First-principles data

At the DFT-PBEsol level, Cs5AuO2S [P4/mmm] shows a Hill shear modulus of 8.05 GPa, an isotropic Young's modulus in the Voigt–Reuss–Hill (VRH) scheme of 21.60 GPa, an elastic modulus C11 of 38.76 GPa, an elastic modulus C12 of 8.73 GPa and an elastic modulus C13 of 14.65 GPa.
According to DFT-r2SCAN, tetragonal AgCuTl₂S₄ [I4̄2m, #121] has a Hill shear modulus of 17.39 GPa, an isotropic Young's modulus in the Voigt–Reuss–Hill (VRH) scheme of 47.52 GPa, an elastic modulus C11 of 73.85 GPa, an elastic modulus C12 of 53.05 GPa, an elastic modulus C13 of 52.41 GPa and an elastic modulus C33 of 68.96 GPa.